In3TeSe3 in R-3 was studied in r²SCAN+rVV10, where its B0 equals 32 GPa.
Within r²SCAN, Pt2GdCa in P4/mmm is found to have a formation enthalpy of -1.10 eV/atom.
Within r²SCAN, Bi2PtPd in P-3m1 is found to have a ρ of 13.08 g/cm³, a decomposition energy (negative if stable) of -7 meV per atom, a cohesive energy of 3.88 eV/atom and a DOS at EF of 0.51 per eV per atom.
Pd11AgGdCa3O16 in Cm was studied in r²SCAN, harmonic, where its lowest zone-center optical phonon frequency from r2SCAN (imaginary modes shown as negative) equals 98 1/cm, its r2SCAN maximum zone-center phonon frequency without the nonanalytic correction equals 584 1/cm, its lowest wavenumber of the cell-doubling phonons calculated with r2SCAN (negative if imaginary) equals 57 1/cm, its r²SCAN minimum phonon frequency (negative if imaginary, otherwise set to 0) equals 0 1/cm, its highest r2SCAN phonon frequency equals 590 1/cm and its avg. phonon freq. (DFT, r2SCAN) equals 311 1/cm.